Task: estimate the DFT (r2SCAN) result for an O atom (bonded to 1 In and 2 Ga; 2.98 Å from the defect) at an O vacancy holding one H (charge +1; as H on metal; the missing O was bonded to 2 In and 1 Ga; nearest metals Ga at 1.9 Å, In at 2.4 Å, In at 2.9 Å, Zn at 3.3 Å and Zn at 4.0 Å) in InGaZnO$_4$ in a low-density amorphous state at 4.75 g/cm³ (remark: not checked against measurements; a learned potential made the glass; without the cell's charged background, about 0.2 eV higher per unit of positive charge; with the core hole its sign may differ).
Answer: initial-state O 1s core-level shift (CLS) from the mean O binding energy in the defect-free film 0.34 eV and defect-induced initial-state shift in the O 1s binding energy of the same atom 0.52 eV